First-principles data

## LiRuGa2 in Fm-3m
TASK results
remark: not checked against measurements
ρ₀λ product (constant mean free path approximation): 8.78 ×10⁻¹⁶ Ω m²

## V2P (divanadium phosphide) in Pnma, #62, after r2SCAN structural relaxation, unit cell with b < a < c
DFT-HSE06 results
product of bulk resistivity and electron mean free path for current along a, with constant mean free path: 11.1 ×10⁻¹⁶ Ω m²
resistivity–mean free path product for transport along b, constant-λ approximation: 13.6 ×10⁻¹⁶ Ω m²
c-axis ρ₀λ figure of merit in the constant-mean-free-path approximation: 14.6 ×10⁻¹⁶ Ω m²
resistivity × mean free path (constant MFP, based on direction-averaged conductivity): 12.9 ×10⁻¹⁶ Ω m²

## Nb2Be17 in R-3m, r2SCAN structure
r2SCAN + spin-orbit coupling results
product of bulk resistivity and electron mean free path for current along a, with constant mean free path: 15.8 ×10⁻¹⁶ Ω m²
c-axis ρ₀λ figure of merit in the constant-mean-free-path approximation: 14.1 ×10⁻¹⁶ Ω m²
resistivity × mean free path (constant MFP, based on direction-averaged conductivity): 15.2 ×10⁻¹⁶ Ω m²

## La2C2Cl in C2/c, #15, crystal structure from r²SCAN, cell edges b, c, a in order of increasing length
DFT-r2SCAN results
resistivity × mean free path (constant MFP, based on direction-averaged conductivity): 38.6 ×10⁻¹⁶ Ω m²

## BaAu2In2 in Pnma, #62, after r2SCAN structural relaxation, unit cell with b < a < c
r2SCAN + spin-orbit coupling results
product of bulk resistivity and electron mean free path for current along a, with constant mean free path: 29.9 ×10⁻¹⁶ Ω m²
resistivity–mean free path product for transport along b, constant-λ approximation: 13.7 ×10⁻¹⁶ Ω m²
c-axis ρ₀λ figure of merit in the constant-mean-free-path approximation: 35.6 ×10⁻¹⁶ Ω m²
resistivity × mean free path (constant MFP, based on direction-averaged conductivity): 22.3 ×10⁻¹⁶ Ω m²

## Rb3Cu8S6 in C2/m, #12, crystal structure from r²SCAN, cell edges b, c, a in order of increasing length
r2SCAN + spin-orbit coupling results
resistivity × mean free path (constant MFP, based on direction-averaged conductivity): 51.8 ×10⁻¹⁶ Ω m²

## tetragonal Mo5Si3 in I4/mcm, r2SCAN structure
r2SCAN + spin-orbit coupling results
product of bulk resistivity and electron mean free path for current along a, with constant mean free path: 15.4 ×10⁻¹⁶ Ω m²
c-axis ρ₀λ figure of merit in the constant-mean-free-path approximation: 18.0 ×10⁻¹⁶ Ω m²
resistivity × mean free path (constant MFP, based on direction-averaged conductivity): 16.2 ×10⁻¹⁶ Ω m²

## SrCu in P6_3/mmc, #194, at the r2SCAN equilibrium geometry
DFT-PBEsol results
remark: without dispersion, so weakly bound layers or chains may lie too far apart
product of bulk resistivity and electron mean free path for current along a, with constant mean free path: 21.6 ×10⁻¹⁶ Ω m²
c-axis ρ₀λ figure of merit in the constant-mean-free-path approximation: 18.6 ×10⁻¹⁶ Ω m²
resistivity × mean free path (constant MFP, based on direction-averaged conductivity): 20.5 ×10⁻¹⁶ Ω m²

## MgAu2Ga in P6_3/mmc, #194
r2SCAN + spin-orbit coupling results
remark: not checked against measurements
product of bulk resistivity and electron mean free path for current along a, with constant mean free path: 12.0 ×10⁻¹⁶ Ω m²
c-axis ρ₀λ figure of merit in the constant-mean-free-path approximation: 27.7 ×10⁻¹⁶ Ω m²
directionally averaged resistivity–mean free path product, constant-λ approximation: 14.7 ×10⁻¹⁶ Ω m²

## V3PN in Cmcm, #63
TASK results
remark: not checked against measurements
product of bulk resistivity and electron mean free path for current along a, with constant mean free path: 9.89 ×10⁻¹⁶ Ω m²
resistivity–mean free path product for transport along b, constant-λ approximation: 17.4 ×10⁻¹⁶ Ω m²
c-axis ρ₀λ figure of merit in the constant-mean-free-path approximation: 9.92 ×10⁻¹⁶ Ω m²
directionally averaged resistivity–mean free path product, constant-λ approximation: 11.6 ×10⁻¹⁶ Ω m²

## Mo2SbS2 in P2_1/m, #11, after r2SCAN structural relaxation, unit cell with b < a < c
r2SCAN + spin-orbit coupling results
resistivity × mean free path (constant MFP, based on direction-averaged conductivity): 28.0 ×10⁻¹⁶ Ω m²

## NiSi2P3 in Imm2, r2SCAN structure, axes a < c < b
DFT-PBEsol results
product of bulk resistivity and electron mean free path for current along a, with constant mean free path: 18.1 ×10⁻¹⁶ Ω m²
resistivity–mean free path product for transport along b, constant-λ approximation: 57.9 ×10⁻¹⁶ Ω m²
c-axis ρ₀λ figure of merit in the constant-mean-free-path approximation: 54.0 ×10⁻¹⁶ Ω m²
resistivity × mean free path (constant MFP, based on direction-averaged conductivity): 33.0 ×10⁻¹⁶ Ω m²

## Pt2CdZn in P4/mmm, #123
RPBE results
remark: not checked against measurements
product of bulk resistivity and electron mean free path for current along a, with constant mean free path: 13.5 ×10⁻¹⁶ Ω m²
c-axis ρ₀λ figure of merit in the constant-mean-free-path approximation: 10.0 ×10⁻¹⁶ Ω m²
directionally averaged resistivity–mean free path product, constant-λ approximation: 12.1 ×10⁻¹⁶ Ω m²

## Al5Mo in R-3c, #167
r2SCAN + spin-orbit coupling results
remark: not checked against measurements
product of bulk resistivity and electron mean free path for current along a, with constant mean free path: 22.4 ×10⁻¹⁶ Ω m²
c-axis ρ₀λ figure of merit in the constant-mean-free-path approximation: 19.8 ×10⁻¹⁶ Ω m²
directionally averaged resistivity–mean free path product, constant-λ approximation: 21.4 ×10⁻¹⁶ Ω m²

## C15 TaV2 in Fd-3m, #227, at the r2SCAN equilibrium geometry
r2SCAN + spin-orbit coupling results
ρ₀λ product (constant mean free path approximation): 10.7 ×10⁻¹⁶ Ω m²

## HfPtGa in P-62c, r2SCAN structure
LAK results
product of bulk resistivity and electron mean free path for current along a, with constant mean free path: 85.7 ×10⁻¹⁶ Ω m²
c-axis ρ₀λ figure of merit in the constant-mean-free-path approximation: 19.3 ×10⁻¹⁶ Ω m²
resistivity × mean free path (constant MFP, based on direction-averaged conductivity): 39.9 ×10⁻¹⁶ Ω m²

## ScNi2In in Fm-3m
DFT-PBEsol results
remark: not checked against measurements
ρ₀λ product (constant mean free path approximation): 9.07 ×10⁻¹⁶ Ω m²

## o-zirconium ruthenium phosphide, after r2SCAN structural relaxation, unit cell with b < a < c
DFT-r2SCAN results
product of bulk resistivity and electron mean free path for current along a, with constant mean free path: 21.2 ×10⁻¹⁶ Ω m²
resistivity–mean free path product for transport along b, constant-λ approximation: 18.0 ×10⁻¹⁶ Ω m²
c-axis ρ₀λ figure of merit in the constant-mean-free-path approximation: 14.1 ×10⁻¹⁶ Ω m²
resistivity × mean free path (constant MFP, based on direction-averaged conductivity): 17.3 ×10⁻¹⁶ Ω m²

## Zr6PtSb2 in P-62m, r2SCAN structure
DFT-r2SCAN results
product of bulk resistivity and electron mean free path for current along a, with constant mean free path: 52.4 ×10⁻¹⁶ Ω m²
c-axis ρ₀λ figure of merit in the constant-mean-free-path approximation: 7.69 ×10⁻¹⁶ Ω m²
resistivity × mean free path (constant MFP, based on direction-averaged conductivity): 17.8 ×10⁻¹⁶ Ω m²

## Lu8Te in P-62m, #189, at the r2SCAN equilibrium geometry
DFT-r2SCAN results
product of bulk resistivity and electron mean free path for current along a, with constant mean free path: 46.9 ×10⁻¹⁶ Ω m²
c-axis ρ₀λ figure of merit in the constant-mean-free-path approximation: 10.8 ×10⁻¹⁶ Ω m²
resistivity × mean free path (constant MFP, based on direction-averaged conductivity): 22.2 ×10⁻¹⁶ Ω m²

## D022 niobium trialuminide, at the r2SCAN equilibrium geometry
LAK results
product of bulk resistivity and electron mean free path for current along a, with constant mean free path: 94.5 ×10⁻¹⁶ Ω m²
c-axis ρ₀λ figure of merit in the constant-mean-free-path approximation: 60.4 ×10⁻¹⁶ Ω m²
resistivity × mean free path (constant MFP, based on direction-averaged conductivity): 79.6 ×10⁻¹⁶ Ω m²

## A15 Mo3Al in Pm-3n, r2SCAN structure
DFT-PBEsol results
ρ₀λ product (constant mean free path approximation): 14.6 ×10⁻¹⁶ Ω m²

## CaTl3 in Pm-3m, #221, at the r2SCAN equilibrium geometry
DFT-r2SCAN results
ρ₀λ product (constant mean free path approximation): 10.1 ×10⁻¹⁶ Ω m²

## CaPdSn in Pnma, #62, after r2SCAN structural relaxation, unit cell with b < a < c
DFT-HSE06 results
product of bulk resistivity and electron mean free path for current along a, with constant mean free path: 29.7 ×10⁻¹⁶ Ω m²
resistivity–mean free path product for transport along b, constant-λ approximation: 17.9 ×10⁻¹⁶ Ω m²
c-axis ρ₀λ figure of merit in the constant-mean-free-path approximation: 17.6 ×10⁻¹⁶ Ω m²
resistivity × mean free path (constant MFP, based on direction-averaged conductivity): 20.5 ×10⁻¹⁶ Ω m²